DFT results

| formula | case | method | remark | result |
|---|---|---|---|---|
| interstitial F in amorphous In-Zn oxide (In:Zn = 5:1) | - | r2SCAN | a learned potential made the glass; not checked against measurements; a lower hop is often missed; one hop doesn't show how mobile it is | standard deviation over sites of the lowest single-hop barrier (charge -1, F moves to another place) 0.44 eV |
| pristine Ru(0001) slab | band of the umbrella of CH3 bonded to C (mixed with the antisymmetric deformation of CH3 bonded to C; 5 modes per cell) at the reacting site after the step Cu(acac)2 → Cu(acac)* + acac*, 1.0 nm² supercell | r2SCAN+rVV10 | such values missed their lab check in r2SCAN+rVV10; the product may have lower forms | harmonic wavenumber (intensity-weighted mean) 1373 cm-1; harmonic wavenumber with D in place of H 1062 cm-1 |
| α-cristobalite SiO2(101) surface with 4.9 single silanol groups/nm² | reaction O-H* + WCl6 → O-WCl5* + HCl (first ligand exchange), 1.63 nm² surface cell | HSE06-D3(BJ)//r2SCAN+rVV10 with a ωB97M-V cluster correction | not checked against measurements | adsorption energy before reaction (negative if bound) -0.64 eV; reaction energy (from the separated reactants to the separated products) -0.93 eV; reaction energy (from the separated reactants to the adsorbed products, before desorption) -1.14 eV; desorption energy of the gaseous product 0.21 eV |
| clean AlN(0001)-(2×2) surface with Al adatoms | reaction AsH3(g) → AsH2* + H* (dissociative adsorption; AsH2 goes to the Al rest atom and H to the Al adatom) at an adatom and the nearest rest atom (bare Al and bare Al), 1.00 nm² surface cell | RPBE//r2SCAN+rVV10 | not checked against measurements | adsorption energy before reaction (negative if bound) -0.46 eV; reaction energy (from the separated reactants to the product, at the best site found) -1.24 eV |
| otherwise clean Ge(001)-2×1 | reaction PH* → P* + H* (decomposition of an adsorbed fragment; the group's H moves to a surface Ge atom that is bonded to its site) bridging neighbouring atoms of two dimers in one row (Ge and Ge), 2.56 nm² cell | rev-vdW-DF2//r2SCAN+rVV10 | not checked against measurements; other bonds change too; the surface rearranged as it relaxed | reaction energy 0.34 eV |
| bare (010) β-Ga2O3 | surface Ga atom (bonded to 3 O, and to C of the adsorbate; 0.1 Å above the adsorbate-free surface's top heavy atom) beside intact adsorbed acetylacetone (enol), coverage = 0.73/nm2 | PBEsol ΔSCF on r2SCAN+rVV10 geometries | its lab check passed, but had no case like this; the surface is metastable, as it has a lower form; at best metastable, as a reacted form is lower; a bond of the surface opens | core-level Ga 2p3/2 binding-energy shift (relative to the substrate's own line) -0.28 eV |
| the aqueous conversion of [TiO(C3H3O4)(H2O)3]⁺ (distorted octahedral, singlet, ligand bound by 2 carboxyl O, protonated at carboxyl O) to [Ti(C3H2O4)(OH)(H2O)3]⁺ (octahedral, singlet, ligand bound by 2 carboxyl O) | balanced by liquid water; ligand, in any protonation state: malonate | ωB97M-V/SMD//B3LYP-D4 with no outer waters | not checked against measurements | standard Gibbs energy change at 25 °C 8.9 kJ/mol |
| amorphous In-Ga-Zn oxide (In:Ga:Zn = 1:3:6) | O atom (neighbours Ga at 1.77 Å (which has 4 O), Zn at 1.92 Å (4 O), Zn at 2.11 Å (4 O); 2.22 Å from the defect) at an O vacancy holding one H (charge +1; as H on metal; the missing O was bonded to 2 Ga and 2 Zn; nearest metals Zn at 1.8 Å, Ga at 1.9 Å, Ga at 2.4 Å, Zn at 2.4 Å and Ga at 3.5 Å) | r2SCAN | not checked against measurements; a learned potential made the glass; without the cell's charged background, about 0.2 eV higher per unit of positive charge; with the core hole its sign may differ | initial-state O 1s binding-energy shift (relative to its element's mean in the defect-free film) 0.10 eV; initial-state O 1s binding-energy shift (relative to the same atom without the defect) 0.50 eV |